Simulation summary

Within DD-RSH-CAM, Mg replacing Ta (Mg(Ta)) in B-tantalum pentoxide (C2/c, no. 15) is found to have a transition level above valence band (+1/0) of 1.86 eV, a transition level below conduction band (+1/0) of 3.80 eV, a transition level above valence band (-2/-3) of 2.44 eV and a transition level below conduction band (-2/-3) of 3.22 eV.

Mn on Al's site in InAl7N8 (Cm) (an ordered alloy, on the 4b site with 4 N neighbours at a mean 1.90 Å) was studied in r2SCAN with HSE06 band edges (remark: less sure for a partly filled d or f shell; the host's gap may be too narrow; this method missed its lab check), where its transition level above valence band (+2/+1) equals 0.93 eV, its transition level below conduction band (+2/+1) equals 3.61 eV, its transition level above valence band (+1/0) equals 1.56 eV, its transition level below conduction band (+1/0) equals 2.97 eV, its transition level above valence band (0/-1) equals 2.59 eV and its transition level below conduction band (0/-1) equals 1.94 eV.

Interstitial B (B(i)) in hexagonal germanium dioxide was studied in G₀W₀@r2SCAN + r2SCAN relaxation energies (remark: a lower state may be missing; not converged with the cell's size; an unsure finite-size correction; the host's gap may be too narrow; the carriers probably lie mostly on the host's atoms; the guest may have taken a host atom's site; not checked against measurements), where its transition level above valence band (+3/+1) equals 2.67 eV.

Within r2SCAN with HSE06 band edges, Pt replacing Ge (Pt(Ge)) in zinc-blende Ge0.5Si0.5 (F-43m, no. 216) (remark: spin-orbit coupling matters here, and is left out; less sure for a partly filled d or f shell) is found to have a transition level above valence band (+1/0) of 0.21 eV, a transition level below conduction band (+1/0) of 0.88 eV, a transition level above valence band (0/-1) of 0.69 eV and a transition level below conduction band (0/-1) of 0.40 eV.

Within rev-vdW-DF2, V_Cl in free-standing monolayer BiOCl (remark: a carrier spreads over the cell; one charge is never the lowest in HSE06 (negative U); such values missed their lab check) is found to have a transition level above valence band (+1/0) of 2.62 eV, a transition level below conduction band (+1/0) of 0.13 eV, a transition level relative to the vacuum level (+1/0) of -5.04 eV, a transition level above valence band (0/-1) of 2.90 eV, a transition level below conduction band (0/-1) of -0.15 eV and a transition level relative to the vacuum level (0/-1) of -4.76 eV.

Within DFT-r2SCAN, H-free amorphous silicon oxycarbide (9% C) with one extra Ca atom (mean over cells' lowest sites) (remark: not checked against measurements; the glass is a bond-switching model; a charge between them is left out, as it didn't stay on the guest) is found to have a transition level above valence band (+2/0) of 2.83 eV.

the in-layer Co interstitial defect in free-standing ML 2H-MoSe2 was studied in dielectric-dependent range-separated hybrid r2SCAN (remark: the same atoms are lower as another defect; such values missed their lab check), where its transition level above valence band (+1/0) equals 0.41 eV, its transition level below conduction band (+1/0) equals 2.02 eV, its transition level relative to the vacuum level (+1/0) equals -5.57 eV, its transition level above valence band (0/-1) equals 1.61 eV, its transition level below conduction band (0/-1) equals 0.83 eV and its transition level relative to the vacuum level (0/-1) equals -4.38 eV.

Within DFT-r2SCAN, Si replacing Y (Si(Y)) in cubic yttrium oxide (in its lowest form at each charge) (remark: not checked against measurements) is found to have a transition level above valence band (+1/-1) of 3.92 eV, a pressure coefficient of the transition level's height above the valence band (+1/-1) of 37 meV/GPa and a pressure coefficient of the transition level's depth below the conduction band (+1/-1) of -9 meV/GPa.

Interstitial Ni (Ni(i)) in 2H-molybdenum disulfide (P6_3/mmc, no. 194) was studied in G₀W₀@r2SCAN + r2SCAN+rVV10 relaxation energies (remark: a lower state may be missing; less sure for a partly filled d or f shell; not converged with the cell's size; not checked against measurements), where its transition level above valence band (+1/0) equals 0.04 eV.

Rh replacing Hf (Rh(Hf)) in monoclinic hafnium oxide (net spin 0 μB at charge -3 and 1 μB at charge -4, in a metastable form at charge -3) was studied in HISS (remark: one charge is never the lowest (negative U); this method missed its lab check), where its transition level above valence band (-3/-4) equals 5.50 eV and its transition level below conduction band (-3/-4) equals 1.07 eV.

Within DD-r2SCAN, the vacancy-vacancy pair (V(O)–V(O)) in monoclinic gallium oxide (on the O site with 3 Ga neighbours at a mean 1.91 Å and the O site with 3 Ga neighbours at a mean 1.87 Å, net spin 0 μB at charge +2 and 1 μB at charge +1) (remark: one charge is never the lowest (negative U)) is found to have a transition level above valence band (+2/+1) of 4.17 eV and a transition level below conduction band (+2/+1) of 1.37 eV.

Cl replacing N (Cl(N)) in hexagonal boron nitride was studied in G₀W₀@r2SCAN + r2SCAN+rVV10 relaxation energies (remark: the host's gap may be too narrow; not converged with the cell's size; not checked against measurements), where its transition level above valence band (0/-2) equals 5.36 eV.

Mo on Be's site in wurtzite BeO (P63mc) was studied in DFT-HSE06 (remark: less sure for a partly filled d or f shell; the host's gap may be too narrow), where its transition level above valence band (0/-1) equals 6.81 eV, its transition level below conduction band (0/-1) equals 2.75 eV, its transition level above valence band (-1/-2) equals 8.24 eV, its transition level below conduction band (-1/-2) equals 1.33 eV, its transition level above valence band (-2/-3) equals 8.48 eV and its transition level below conduction band (-2/-3) equals 1.09 eV.

Within DFT-r2SCAN, the vacancy-Y pair (V(Al)–Y(Al)) in wurtzite aluminum nitride (P6_3mc, no. 186) (net spin 3 μB at charge 0 and 2 μB at charge -1) (remark: the spin is unsure; this method missed its lab check) is found to have a transition level above valence band (0/-1) of 1.14 eV and a transition level below conduction band (0/-1) of 3.76 eV.

Interstitial Ni (Ni(i)) in cubic strontium titanate was studied in DFT-HSE06 (remark: a lower state may be missing; less sure for a partly filled d or f shell; a charge may not be stable; the host's gap is unsure; this method missed its lab check), where its transition level above valence band (+4/+3) equals 0.34 eV, its transition level below conduction band (+4/+3) equals 3.00 eV, its transition level above valence band (+3/+2) equals 0.57 eV and its transition level below conduction band (+3/+2) equals 2.76 eV.

Interstitial C (C(i)) in 2H-tungsten diselenide was studied in G₀W₀@r2SCAN + r2SCAN+rVV10 relaxation energies (remark: a lower state may be missing; not converged with the cell's size; not checked against measurements), where its transition level above valence band (0/-1) equals 0.77 eV and its transition level above valence band (-1/-2) equals 1.28 eV.

Within G₀W₀@r2SCAN + r2SCAN relaxation energies, Re on Zr's site in ZrO2 (P42/nmc) (remark: spin-orbit coupling matters here, and is left out; less sure for a partly filled d or f shell; the host's gap may be too narrow; not converged with the cell's size; not checked against measurements) is found to have a transition level above valence band (+3/+2) of 2.12 eV and a transition level above valence band (0/-1) of 4.75 eV.

Within DFT-HSE06, N on O's site next to a vacancy of In in InGaZnO4 (P2/m) (with its cations ordered, in its lowest form at each charge) (remark: depends on the cell's size; one charge is only metastable; not checked against measurements) is found to have a transition level above valence band (+2/+1) of 2.35 eV, a pressure coefficient of the transition level's height above the valence band (+2/+1) of -52 meV/GPa and a pressure coefficient of the transition level's depth below the conduction band (+2/+1) of 75 meV/GPa.

Within r2SCAN+rVV10 with HSE06 band edges, interstitial Ru (Ru(i)) in ordered InAs0.25P0.75 (P-43m, no. 215) (an ordered alloy) (remark: a lower state may be missing; less sure for a partly filled d or f shell) is found to have a transition level above valence band (+2/+1) of 0.30 eV, a transition level below conduction band (+2/+1) of 0.85 eV, a transition level above valence band (+1/0) of 0.68 eV and a transition level below conduction band (+1/0) of 0.46 eV.

substitutional vanadium at the Hf site in free-standing monolayer 1T-HfS2 was studied in rev-vdW-DF2 (remark: such values missed their lab check), where its transition level above valence band (+2/0) equals -0.52 eV, its transition level below conduction band (+2/0) equals 1.74 eV and its transition level relative to the vacuum level (+2/0) equals -7.04 eV.

Within r2SCAN with HSE06 band edges, Mo replacing Al (Mo(Al)) in YAl3N4 (Cm, no. 8) (an ordered alloy, on the 2a site with 4 N neighbours at a mean 1.95 Å) (remark: less sure for a partly filled d or f shell; an unsure finite-size correction; the host's gap may be too narrow) is found to have a transition level above valence band (+3/+2) of 1.35 eV and a transition level below conduction band (+3/+2) of 2.36 eV.

Within dielectric-dependent range-separated hybrid r2SCAN, a vacancy of Pd in free-standing monolayer PdSe2 (pentagonal) (remark: such values missed their lab check) is found to have a transition level above valence band (+1/0) of 0.19 eV, a transition level below conduction band (+1/0) of 2.61 eV, a transition level relative to the vacuum level (+1/0) of -6.11 eV, a transition level above valence band (0/-1) of 1.53 eV, a transition level below conduction band (0/-1) of 1.27 eV and a transition level relative to the vacuum level (0/-1) of -4.77 eV.

Within HISS, interstitial N (N(i)) in wurtzite zinc oxide (P6_3mc, no. 186) (net spin 2 μB at charge +1 and 1 μB at charge 0) (remark: this method missed its lab check) is found to have a transition level above valence band (+1/0) of 2.45 eV and a transition level below conduction band (+1/0) of 1.01 eV.

Sc replacing Si (Sc(Si)) in beta-silicon carbide was studied in r2SCAN with HSE06 band edges + a polaron self-interaction correction (remark: less sure for a partly filled d or f shell; this method missed its lab check), where its transition level above valence band (0/-1) equals 0.69 eV and its transition level below conduction band (0/-1) equals 1.54 eV. In the lab, SiC (6H, P63mc) shows a defect level above the valence band of 0.24 eV (for Sc, acceptor, thermal ionisation). In the lab, SiC (phase not stated) shows a defect level above the valence band of 0.5 eV (for Sc, acceptor, thermal activation energy at low concentration).